Simulation summary

## NH2 adsorbed on Ru(10-15) precovered with 0.6 cymene per nm², 1.69 nm² cell, cymene: p-cymene
optB88-vdW//rev-vdW-DF2 results
remark: the same calculation in rev-vdW-DF2 missed its lab check on clean surfaces; the search may have missed a lower arrangement of the layer; the clean surface's cell may differ in width
adsorption energy relative to that on the clean surface (positive = destabilized): 0.04 eV